Computed values

crystal  space group  case  functional  result
C12H11ClN4O  P-1  -  hybrid DFT (HSE06)  calculated least direct gap 3.93 eV; calculated band gap with spin-orbit coupling 3.84 eV
Ca₂Pd₅Sn  I4mm  -  DFT (r2SCAN)  volume 18.0 Å³/atom
Ba₃Ca₂Mg₃  Immm  -  DFT (r2SCAN)  elastic constant (C44) 4.8 GPa; elastic constant (C55) 16.4 GPa; elastic constant (C66) 16.0 GPa
Ru₅Ir  Cm  -  DFT (r2SCAN)  interband ε2 (0.5 eV) 46; interband ε2 (0.75 eV) 42; interband ε2 (1 eV) 44; interband ε2 (1.25 eV) 33; interband ε2 (1.5 eV) 39; interband ε2 (2 eV) 53
Hf₃Fe₄As₄  Pm  -  hybrid DFT (HSE06)  calculated band gap 0.00 eV
BaAgAu2  R-3m  -  DFT (r2SCAN)  mean Bader charge (Ba) 1.37 e; mean Bader charge (Ag) 0.00 e; mean Bader charge (Au) -0.69 e
YbPdAl  Pnma  -  DFT (r2SCAN)  resistivity times mean free path along worst axis 43.4 ×10⁻¹⁶ Ω m²
Tl2HgPu3O12  P-1  -  r2SCAN+U  mean Bader basin volume (Tl) 33.7 Å³; mean Bader basin volume (Hg) 20.4 Å³; mean Bader basin volume (Pu) 13.6 Å³; mean Bader basin volume (O) 15.6 Å³
Mg₈Pd₂Au  C2/m  -  DFT (r2SCAN)  absorption of a small sphere in water (400 to 700 nm) 19 μm²/μm³; absorption of a small sphere in water (700 to 1350 nm) 2.7 μm²/μm³
Zr2Pt9Sb  P4/mmm  -  DFT (r2SCAN)  mean Bader charge (Zr) 1.97 e; mean Bader charge (Pt) -0.54 e; mean Bader charge (Sb) 0.90 e
Ni₂Pd₂Pt  Immm  -  DFT (r2SCAN)  reflectance (450 nm) 63 %; reflectance (550 nm) 67 %; reflectance (633 nm) 71 %; reflectance (650 nm) 72 %
FrInH4  I41/amd  -  DFT (r2SCAN)  electron effective mass 0.59 m_e
C₈H₁₈BBr₂NO₂  P1̄  -  r2SCAN+rVV10  elastic constant (C11) 22.5 GPa; elastic constant (C12) 7.5 GPa; elastic constant (C13) 4.6 GPa; elastic constant (C22) 19.4 GPa; elastic constant (C23) 5.2 GPa; elastic constant (C33) 15.6 GPa
LiSrSeI  R-3m  -  hybrid DFT (HSE06)  calculated least direct gap 4.38 eV; calculated band gap with spin-orbit coupling 3.76 eV; calculated least direct gap with spin-orbit coupling 4.11 eV
C₃H₁₀BF₄N  P2₁/m  -  r2SCAN+rVV10  bulk over shear modulus 1.96; longitudinal sound speed 4.24 km/s; transverse sound speed 2.33 km/s; mean sound speed 2.60 km/s; Debye temperature 383 K; minimum lattice thermal conductivity 1.2 W/(m K)
Sr4MnTi3O12  Im-3m  -  r2SCAN+U  electron density of states mass 3.3 m_e; effective density of conduction states at 300 K 1.5e+20 per cm³; distance to the next conduction band of its spin 0.19 eV; hole mass 1.9 m_e; hole density of states mass 5.2 m_e; effective density of valence states at 300 K 2.9e+20 per cm³
LaRh₆Sb₄  P6̄m2  -  DFT (r2SCAN)  field gradient Vzz (La) -5.64 ×10²¹ V/m²; field gradient's asymmetry (La) 0.00; quadrupole coupling size (La) 28.1 MHz; highest NQR line (La) 6.02 MHz
BaNiS₂  Cmcm  -  DFT (r2SCAN)  elastic constant (C11) 91.6 GPa; elastic constant (C12) 31.9 GPa; elastic constant (C13) 26.4 GPa; elastic constant (C22) 96.5 GPa; elastic constant (C23) 30.8 GPa; elastic constant (C33) 77.9 GPa
LaFe₄Cm₃O₁₂  Pm  -  r2SCAN+U shifted to the HSE06 gap  refractive index at long wavelengths 2.28; electronic permittivity 5.20; refractive index at 589 nm 2.37; birefringence at long wavelengths 0.026; birefringence at 589 nm 0.030; Abbe number 18
Sr₃IrIn  Pmmn  -  DFT (r2SCAN)  interband ε2 (0.5 eV) 48; interband ε2 (0.75 eV) 31; interband ε2 (1 eV) 24; interband ε2 (1.25 eV) 19; interband ε2 (1.5 eV) 12; interband ε2 (2 eV) 11
YScCu₂As₄  P4mm  -  DFT (r2SCAN)  shear modulus 51.3 GPa; Young's modulus 131 GPa; Poisson ratio 0.28; density 6.53 g/cm³; hydrostatic bulk modulus 98.3 GPa; universal anisotropy index 0.11
Ni₆ZnSb  P6̄m2  121Sb Mössbauer spectrum  DFT (r2SCAN)  isomer shift against InSb (Sb) 3.43 mm/s; quadrupole coupling (Sb) 1.06 mm/s; field gradient Vzz (Sb) -2.42 ×10²¹ V/m²; field gradient's asymmetry (Sb) 0.32
Pd2GaAl4  R-3m  -  DFT (r2SCAN)  interband ε2 (3 eV) 13; interband ε2 (5 eV) 6.2
NaBa3NbS6  R-3c  -  r2SCAN + SOC  valence spin splitting 0.00 meV; valence spin splitting coefficient α 0.00 eV Å; conduction spin splitting 0.00 meV; conduction spin splitting coefficient α 0.00 eV Å